Relaxed structures from a DFT study of these cases:
- interstitial F in Ta5N6 (P63/mcm)
- a neutral N vacancy in Ta5N6 (P63/mcm)
- F trapped at a vacancy of N in Ta5N6 (P63/mcm)
- a neutral Ta vacancy in Ta5N6 (P63/mcm); the lowest of the inequivalent Ta sites
- F trapped at a vacancy of Ta in Ta5N6 (P63/mcm); the lowest of the inequivalent Ta sites, F next to 2 Ta and 4 N
- F migration by the interstitial mechanism in Ta5N6 (P63/mcm)

They can include metastable forms, forms that only their symmetry keeps from distorting, and reference structures, such as a clean host or a free molecule. Many lattices were held, and may come from another functional. Learned potentials proposed many of the starting structures, and made any amorphous part.

A supercell (1 F, 96 N and 79 Ta atoms), relaxed in r2SCAN:
176
Lattice="10.3869 0 0 -5.1935 8.9953 0 0 0 20.8756" pbc="T T T"
Ta 7.771 1.513 0.004
Ta 0.002 2.915 0.016
Ta 5.2 6.083 0.016
Ta 2.576 7.482 0.005
Ta 2.642 1.438 0.157
Ta -2.552 7.564 0.157
N 4.302 1.796 1.19
N -0.892 7.2 1.19
N 1.726 0.001 1.27
N 6.912 0 1.257
N 9.47 1.502 1.271
N 1.687 2.967 1.275
N 6.864 2.966 1.265
N -0.827 4.438 1.252
N 4.368 4.558 1.254
N 1.669 6.03 1.267
N 6.882 6.03 1.278
N 4.278 7.495 1.269
F 4.593 0.001 2.609
Ta 8.64 0.001 2.61
Ta 0.809 1.428 2.61
Ta 5.914 1.509 2.61
Ta 8.59 3.009 2.61
Ta 3.418 3.132 2.61
Ta 0.888 4.502 2.61
Ta 6.082 4.493 2.61
Ta -1.774 5.862 2.61
Ta 3.394 5.987 2.61
Ta 0.721 7.486 2.61
Ta 6.001 7.568 2.61
N 1.725 0.001 3.95
N 9.47 1.503 3.949
N 1.687 2.967 3.945
N 6.882 6.03 3.942
N 6.911 0 3.962
N 4.302 1.796 4.029
N 6.864 2.966 3.955
N -0.828 4.438 3.968
N 4.367 4.558 3.966
N 1.669 6.03 3.953
N -0.892 7.2 4.03
N 4.278 7.494 3.951
Ta 2.642 1.438 5.064
Ta -2.552 7.565 5.063
Ta 7.77 1.512 5.216
Ta 0.002 2.916 5.204
Ta 5.2 6.082 5.204
Ta 2.576 7.484 5.215
Ta 5.188 3.088 5.31
Ta -0.007 5.906 5.309
N 3.407 0 6.454
N 8.585 0.001 6.479
N 0.902 1.529 6.482
N 6.071 1.556 6.488
N 3.476 2.957 6.484
N 8.673 2.953 6.495
N 0.843 4.437 6.517
N 6.035 4.561 6.517
N -1.718 6.038 6.482
N 3.479 6.041 6.491
N 0.88 7.44 6.488
N -4.29 7.466 6.484
Ta 1.678 0.001 7.808
Ta 6.861 0 7.828
Ta 4.343 1.46 7.82
Ta 9.535 1.452 7.833
Ta 1.759 3.028 7.83
Ta 6.949 3.051 7.841
Ta -0.917 4.483 7.844
Ta 4.276 4.512 7.844
Ta 1.756 5.944 7.839
Ta -3.434 5.968 7.829
Ta -0.849 7.535 7.819
Ta 4.341 7.544 7.831
N 3.422 0.002 9.148
N 8.592 0.001 9.168
N 0.878 1.526 9.164
N 6.071 1.54 9.169
N 3.489 2.966 9.167
N 8.671 2.961 9.178
N 0.821 4.493 9.183
N 6.015 4.505 9.184
N -1.707 6.03 9.163
N 3.475 6.035 9.173
N 0.879 7.454 9.17
N 6.073 7.468 9.166
Ta 2.594 1.49 10.426
Ta 7.784 1.503 10.442
Ta 0.003 2.987 10.44
Ta 5.188 3 10.441
Ta -0.011 6.003 10.441
Ta 5.19 6.014 10.439
Ta -2.592 7.509 10.424
Ta 2.596 7.494 10.443
N 1.771 0 11.706
N 6.961 0.001 11.704
N 4.298 1.538 11.705
N 9.495 1.533 11.706
N 1.707 2.96 11.707
N 6.9 2.965 11.708
N -0.824 4.496 11.704
N 4.369 4.502 11.704
N -3.488 6.042 11.704
N 1.705 6.034 11.705
N -0.892 7.463 11.707
N 4.305 7.467 11.709
Ta 3.507 0.001 13.048
Ta 8.7 0.001 13.048
Ta 0.841 1.456 13.048
Ta 6.029 1.459 13.048
Ta 3.432 3.043 13.048
Ta 8.627 3.042 13.048
Ta 0.912 4.498 13.048
Ta 6.106 4.5 13.048
Ta -1.762 5.955 13.048
Ta 3.433 5.956 13.048
Ta -4.353 7.541 13.048
Ta 0.836 7.54 13.048
N 1.771 0 14.389
N 6.961 0.001 14.391
N 4.298 1.538 14.391
N 9.495 1.533 14.389
N 1.707 2.96 14.388
N 6.9 2.965 14.388
N -0.824 4.496 14.392
N 4.369 4.502 14.391
N -3.488 6.042 14.391
N 1.705 6.035 14.39
N -0.892 7.463 14.388
N 4.305 7.467 14.386
Ta 2.594 1.49 15.67
Ta 7.784 1.503 15.653
Ta 0.003 2.987 15.656
Ta 5.188 3 15.655
Ta -0.011 6.003 15.655
Ta 5.189 6.014 15.657
Ta -2.592 7.51 15.671
Ta 2.596 7.494 15.653
N 3.422 0.002 16.948
N 8.592 0.001 16.928
N 0.878 1.526 16.932
N 6.071 1.541 16.926
N 3.489 2.966 16.928
N 8.671 2.961 16.918
N 0.821 4.493 16.913
N 6.015 4.505 16.911
N -1.707 6.03 16.932
N 3.475 6.035 16.923
N 0.879 7.454 16.925
N 6.073 7.468 16.93
Ta 1.678 0.001 18.288
Ta 6.86 0 18.268
Ta 4.343 1.46 18.276
Ta 9.535 1.452 18.263
Ta 1.759 3.028 18.266
Ta 6.948 3.051 18.255
Ta -0.918 4.483 18.252
Ta 4.276 4.512 18.251
Ta 1.755 5.944 18.257
Ta -3.434 5.968 18.266
Ta -0.849 7.535 18.277
Ta 4.341 7.544 18.265
N 3.406 0 19.642
N 8.584 0.001 19.617
N 0.902 1.529 19.614
N 6.071 1.556 19.607
N 3.476 2.957 19.612
N 8.672 2.953 19.601
N 0.842 4.437 19.579
N 6.035 4.562 19.579
N -1.719 6.038 19.613
N 3.478 6.041 19.605
N 0.88 7.44 19.608
N -4.29 7.467 19.612
Ta 5.188 3.088 20.785
Ta -0.006 5.907 20.786

A supercell (1 F, 96 N and 79 Ta atoms), relaxed in r2SCAN:
176
Lattice="10.3869 0 0 -5.1935 8.9953 0 0 0 20.8756" pbc="T T T"
F 2.243 1.702 0
Ta 0.535 2.69 0
Ta -0.094 5.888 0.023
Ta 5.271 5.952 -0.001
Ta 2.574 7.509 -0.001
Ta -2.598 7.813 0.008
N -0.813 1.587 1.241
N 7.009 0.017 1.254
N 6.896 2.947 1.256
N -0.786 4.494 1.296
N 4.378 4.473 1.258
N -3.493 6.061 1.27
N 1.684 6.064 1.276
N 4.301 7.434 1.26
N -0.915 7.455 1.259
N 4.364 1.553 1.368
N -3.439 8.908 1.414
N 1.658 3.112 1.556
Ta 3.521 0.023 2.624
Ta 8.722 0.004 2.612
Ta 6.08 1.464 2.634
Ta -1.731 3.059 2.61
Ta 3.438 3.053 2.647
Ta 6.117 4.484 2.613
Ta -1.772 5.971 2.631
Ta 3.438 5.963 2.625
Ta 0.842 7.562 2.621
Ta 0.861 1.458 2.681
Ta 0.89 4.574 2.711
Ta 6.019 7.504 2.657
N 6.989 0.002 3.962
N 4.328 1.532 3.977
N 9.501 1.528 3.965
N 1.731 3.003 4.043
N 6.933 2.98 3.962
N -0.864 4.521 3.993
N 4.373 4.509 3.967
N 6.902 6.008 3.976
N 1.717 6.082 3.986
N -0.876 7.487 3.972
N 4.294 7.463 3.974
N -3.424 8.99 3.992
Ta 2.606 1.505 5.241
Ta 7.795 1.519 5.212
Ta -0.002 3.002 5.209
Ta 5.194 2.999 5.203
Ta -0.014 6.006 5.23
Ta 5.201 5.997 5.222
Ta -2.588 7.505 5.202
Ta 2.599 7.51 5.231
N 8.611 0.013 6.493
N 0.885 1.545 6.488
N 6.086 1.549 6.489
N -1.708 2.963 6.497
N 3.499 2.965 6.498
N 0.809 4.506 6.498
N 6.011 4.503 6.492
N -1.709 6.042 6.497
N 3.485 6.04 6.487
N -4.298 7.454 6.492
N 0.891 7.464 6.496
N -1.775 8.992 6.496
Ta 1.681 0.001 7.834
Ta 6.875 0.006 7.834
Ta -0.841 1.459 7.834
Ta 4.356 1.46 7.835
Ta 1.755 3.046 7.833
Ta 6.95 3.045 7.835
Ta -0.916 4.502 7.838
Ta 4.278 4.501 7.834
Ta -3.437 5.957 7.835
Ta 1.755 5.958 7.835
Ta -0.841 7.544 7.839
Ta 4.353 7.543 7.833
N 3.419 0.005 9.176
N 8.611 0.002 9.178
N 0.885 1.533 9.162
N 6.078 1.536 9.169
N -1.71 2.963 9.178
N 3.482 2.964 9.175
N 0.822 4.501 9.177
N 6.014 4.501 9.178
N -1.713 6.032 9.173
N 3.483 6.035 9.168
N -4.307 7.461 9.177
N 0.888 7.459 9.179
Ta 2.584 1.507 10.437
Ta 7.784 1.51 10.434
Ta 0.015 2.99 10.437
Ta 5.194 2.993 10.438
Ta -0.013 5.997 10.44
Ta 5.188 6 10.437
Ta -2.591 7.499 10.437
Ta 2.603 7.493 10.437
N 1.771 0.001 11.699
N 6.968 -0.001 11.695
N 4.302 1.535 11.699
N 9.497 1.536 11.698
N 1.712 2.966 11.713
N 6.903 2.965 11.702
N -0.824 4.497 11.697
N 4.369 4.497 11.697
N 1.707 6.036 11.696
N 6.899 6.035 11.697
N -0.888 7.463 11.706
N 4.306 7.459 11.707
Ta 0.836 1.455 13.042
Ta 6.03 1.454 13.036
Ta 3.437 3.042 13.041
Ta 8.627 3.041 13.037
Ta 0.912 4.497 13.041
Ta 6.106 4.496 13.04
Ta -1.759 5.952 13.039
Ta 3.435 5.952 13.042
Ta 0.836 7.536 13.04
Ta 6.032 7.538 13.041
Ta -1.683 8.991 13.039
Ta 3.508 8.994 13.04
N 4.309 1.539 14.379
N 9.486 1.544 14.377
N 1.701 2.959 14.387
N 6.896 2.958 14.378
N -0.823 4.495 14.378
N 4.379 4.493 14.383
N 1.697 6.03 14.381
N 6.896 6.036 14.382
N -0.895 7.449 14.386
N 4.302 7.456 14.388
N -3.415 8.981 14.377
N 1.772 8.99 14.379
Ta 2.596 1.489 15.633
Ta 7.776 1.508 15.645
Ta 2.585 7.488 15.644
Ta -0.005 2.999 15.666
Ta 5.19 2.986 15.672
Ta -0.015 5.983 15.662
Ta 5.197 5.991 15.652
Ta -2.597 7.495 15.672
N 0.861 1.497 16.831
N 6.062 1.513 16.903
N 3.486 2.969 16.883
N 8.635 2.987 16.882
N 0.83 4.502 16.909
N 6.037 4.512 16.898
N -1.711 6 16.912
N 3.474 6.043 16.9
N 0.896 7.44 16.913
N 6.072 7.452 16.908
N -1.759 8.979 16.898
N 3.381 8.965 16.889
Ta 9.468 1.44 18.163
Ta 1.764 3.024 18.193
Ta 6.926 3.048 18.244
Ta 4.301 4.529 18.218
Ta -0.825 7.495 18.24
Ta 4.345 7.535 18.25
Ta -3.522 8.989 18.228
Ta 4.337 1.437 18.251
Ta -0.918 4.467 18.264
Ta 1.76 5.938 18.262
Ta -3.422 5.955 18.262
Ta 1.662 8.983 18.253
N 0.73 1.507 19.318
N 3.549 3.021 19.461
N -1.76 8.937 19.507
N 8.574 0.008 19.599
N 6.07 1.563 19.616
N -1.688 2.932 19.579
N 0.816 4.409 19.633
N 5.988 4.492 19.605
N -1.701 6.048 19.618
N 3.502 6.052 19.614
N 0.893 7.415 19.621
N -4.281 7.466 19.616
Ta 7.838 1.635 20.851
Ta 4.918 2.842 20.866
